r2SCAN gives Ag₂MgGeO₄ (space group I4̄) a r2SCAN-calculated ε_inf of 4.13.
r2SCAN predicts that the trirutile Ta₂VO₆(110) surface has a non-dissociative H₂ adsorption energy with the r2SCAN functional of -0.30 eV.
HSEsol predicts that Sr₃GaN₃ (space group P6₃/m) has a net magnetic moment μ of 0.00 μ_B/atom.
r2SCAN predicts that K₃BiAs₆Se₁₂ (space group P3̄) has a cell volume per atom of 30.1 Å³/atom.
r2SCAN+rVV10 gives the (013) surface of Y3CuSn2 (space group Pnma) a surface energy per unit area of 1.18 J m⁻².
r2SCAN gives Ca₃GaN₃ (space group P6₃/m) a cell volume per atom of 16.0 Å³/atom.
r2SCAN+rVV10 gives chalcopyrite BeSiAs₂ (space group I4̄2d) an elongation of the Wulff shape of 1.03, a flatness of the Wulff construction of 1, an area fraction of the dominant facet family in the Wulff shape of 39 %, a mean surface energy of the equilibrium morphology of 1.21 J m⁻², a formation energy of a 5 nm nanoparticle of -0.113 eV atom⁻¹ and a sphericity Ψ of the equilibrium particle shape of 0.95.
r2SCAN gives Cd₇Zn₈GeSe₈S₈ (space group P1) a formation energy of -0.74 eV atom⁻¹.
r2SCAN+rVV10 predicts that Ga₄GeSb₂Te (space group I4̄2m) has an elongation of the Wulff shape of 1.05, a flatness of the Wulff construction of 1, an area fraction of the dominant facet family in the Wulff shape of 47 %, a mean surface energy of the equilibrium morphology of 0.732 J m⁻², a formation energy of a 5 nm nanoparticle of -0.052 eV atom⁻¹ and a sphericity Ψ of the equilibrium particle shape of 0.94.
r2SCAN predicts that Dion–Jacobson perovskite RbSr₂Nb₃O₁₀ has a D_calc of 4.93 g/cm³, an energy relative to competing phases of -5 meV/atom and a cohesive energy of 6.31 eV atom⁻¹.
r2SCAN+rVV10 gives CaLaMg (space group P4/nmm) an elongation of the Wulff shape of 1, a flatness of the Wulff construction of 1.27, an area fraction of the dominant facet family in the Wulff shape of 27 %, a mean surface energy of the equilibrium morphology of 0.716 J m⁻², a formation energy of a 5 nm nanoparticle of 0.144 eV atom⁻¹ and a sphericity Ψ of the equilibrium particle shape of 0.92.
r2SCAN predicts that the Ni₃Si₄(101̄4) surface (space group R3̄m) (remark: on (10−14), with the saddle 0.42 eV below the gas) has a r²SCAN barrier height Eb for dissociative chemisorption of gaseous H₂S of 0.00 eV.
r2SCAN predicts that Mn₂Ru₃Al₆ (space group I4/mmm) has a maximum local moment m_max of 3.10 Bohr magnetons, a μ0M of 0.00 T, a Fermi-level spin polarization magnitude of 0.00 % and an E(lowest non-FM order) − E(FM) of -60 meV per magnetic atom.
HSE06 gives Zr₈Ge₇MoO₃₂ (space group I4̄) a formation energy of -2.66 eV atom⁻¹.
r2SCANh predicts that Cd₈Zn₃PtTe₁₂ (space group P1) has a computed energy gap of 0.74 eV.
r2SCAN+rVV10 predicts that a neutral In vacancy in In2SnTe (space group I-42d) (In-rich) has a defect formation enthalpy ΔHf of 1.45 eV.
r2SCAN gives Rb2TiSi6O15 (space group Cc) a formation energy of -2.99 eV atom⁻¹.
r2SCAN+rVV10 gives Y₂MnS₄ (space group Cmc2₁) a formation energy of -2.02 eV atom⁻¹.
r2SCAN predicts that the L21 Ru₂NbAl(331) surface has a surface energy per unit area of 3.10 J m⁻².
r2SCAN predicts that the Mg₁₆S₁₅Cl(321) surface (space group I4̄3m) has a surface energy per unit area of 0.72 J m⁻².
r2SCAN gives Mo₃Zn₂N (space group P4₁32) a D_calc of 9.25 g/cm³, an energy relative to competing phases of 32 meV/atom, a cohesive energy of 4.30 eV atom⁻¹ and a DOS at EF of 0.54 per eV per atom.
r2SCANh predicts that HfTi7O16 (space group Immm) has a cell volume per atom of 10.6 Å³/atom.
r2SCAN+rVV10 gives CaIrSn (space group Pnma) an elongation of the Wulff shape of 1.01, a flatness of the Wulff construction of 1.097, an area fraction of the dominant facet family in the Wulff shape of 28 %, a mean surface energy of the equilibrium morphology of 1.25 J m⁻², a formation energy of a 5 nm nanoparticle of -0.426 eV atom⁻¹ and a sphericity Ψ of the equilibrium particle shape of 0.95.
r2SCAN gives Be₃₅MnSe₃₆ (space group Cm) a net magnetic moment μ of 0.00 μ_B/atom.
r2SCAN+rVV10 gives the Pb₆SiO₈(110) surface (space group F4̄3m) (remark: the crystal distorts in a learned potential) an E_vac − E_CBM (semilocal DFT) of 2.70 eV and a depth of the valence band maximum below the vacuum level in semilocal DFT of 5.16 eV.
r2SCAN+rVV10 gives Bi₂SbTe₃ (space group P3̄m1) a formation energy of -0.22 eV atom⁻¹.
r2SCAN, against HSE06's band edges predicts that a Mnᵢ center in sinoite (disilicon dinitride oxide) has a donor ionization energy ΔED from the conduction band edge of 1.80 eV, an acceptor ionization energy of 4.81 eV and a deepest defect level measured from the nearest band edge of 3.12 eV.
the study of doping limits (r2SCAN, against HSE06's band edges) gives rhombohedral aluminum carbide a depth of the n-type pinning level below the bottom of the conduction band of -0.15 eV and a p-type pinning energy relative to the VBM of 0.10 eV.
r2SCAN predicts that Hf₅Au₃ (space group P4/mmm) has a D_calc of 15.35 g/cm³, an energy relative to competing phases of 47 meV/atom, a cohesive energy of 5.70 eV atom⁻¹ and a DOS at EF of 0.62 per eV per atom.
r2SCAN predicts that the (10-1) surface of CoSbSe (space group P2/m) has a surface energy per unit area of 0.48 J m⁻².
a search for surface states (r2SCAN) gives Hg₃BeS₄ (space group I4̄2m) (remark: may differ on a face or cut of like energy) a surface band gap (semilocal DFT) of 0.80 eV.
r2SCAN+rVV10 predicts that Cu2HgSiTe2Se2 (space group C2) has a net magnetic moment μ of 0.00 μ_B/atom.